Within r2SCAN+rVV10, CsAt (Pm-3m) is found to have a bulk modulus of 13 GPa. MgGaP12ON21 (P21/m) was studied in r2SCAN+rVV10, where its bulk modulus equals 162 GPa. PdSi23O48 (C2) was studied in DFT-r2SCAN, where its bulk modulus equals 37 GPa. MgB2O4 (P21) was studied in DFT-r2SCAN, where its bulk modulus equals 177 GPa. Within DFT-r2SCAN, SrMn3InAl7Te16 (P1) is found to have a bulk modulus of 29 GPa. Ti4Cs18O17 (P-1) was studied in DFT-r2SCAN, where its bulk modulus equals 26 GPa. HfZnTeO6 (P312) was studied in DFT-r2SCAN, where its bulk modulus equals 136 GPa. Within DFT-r2SCAN, TlIrSrH6 (F-43m) is found to have a bulk modulus of 38 GPa. Ga2Fe5Mn5 (C2/m) was studied in DFT-r2SCAN, where its bulk modulus equals 118 GPa. Within r2SCAN+U, V3MgSr8O16 (C2/m) is found to have a bulk modulus of 127 GPa. Within DFT-r2SCAN, Zn2SiS4 (I-4) is found to have a bulk modulus of 53 GPa. Within r2SCAN+rVV10, TlScW2O8 (P-3m1) is found to have a bulk modulus of 44 GPa. Within r2SCAN+rVV10, Zr2KSbTe2 (P-3m1) is found to have a bulk modulus of 51 GPa. Within r2SCAN+U, FeTi4Sn3O16 (C2/m) is found to have a bulk modulus of 206 GPa. Within DFT-r2SCAN, MgO is found to have a bulk modulus of 167 GPa. When MgO (Fm-3m) is measured, the bulk modulus is 160 GPa (periclase, single crystal, 298 K, adiabatic). BiLa2O2 (Cmcm) was studied in r2SCAN+rVV10, where its bulk modulus equals 64 GPa. Within r2SCAN+rVV10, Ga2IrCo (Fm-3m) (spin polarization neglected) is found to have a bulk modulus of 228 GPa. Within DFT-r2SCAN, Th16CoNi14CuN32 (I4/m) is found to have a bulk modulus of 187 GPa. Within DFT-r2SCAN, Sn3Pt2Cs (P-3m1) is found to have a bulk modulus of 45 GPa. Within DFT-r2SCAN, Os3WSc2 (P-3m1) is found to have a bulk modulus of 239 GPa. Zn2MgN2 (P-3m1) was studied in DFT-PBEsol, where its bulk modulus equals 141 GPa. Cr8Sr5KP8 (Amm2) was studied in r2SCAN+rVV10, where its bulk modulus equals 33 GPa. Ni6WGe (P4/mmm) was studied in DFT-r2SCAN, where its bulk modulus equals 231 GPa. Within DFT-r2SCAN, Ca3C3Se (P-6m2) is found to have a bulk modulus of 63 GPa. Within r2SCAN+rVV10, AlScTeO6 (P42nm) is found to have a bulk modulus of 210 GPa. Within DFT-r2SCAN, SnZn6Ni8Ge (C2/m) is found to have a bulk modulus of 165 GPa. ScSrSbS (P4/nmm) was studied in DFT-r2SCAN, where its bulk modulus equals 60 GPa. BiLi3O4 (P2/c) was studied in r2SCAN+rVV10, where its bulk modulus equals 88 GPa. Within r2SCAN+rVV10, Mg4Th2NaKP4N2 (P4mm) is found to have a bulk modulus of 56 GPa. Within r2SCAN+rVV10, GaPt2CsSe6 (P2/m) is found to have a bulk modulus of 24 GPa. W18Ta4SbP (P4mm) was studied in DFT-PBEsol, where its bulk modulus equals 259 GPa. Hf4Ge2N3 (P63/mmc) was studied in DFT-r2SCAN, where its bulk modulus equals 183 GPa.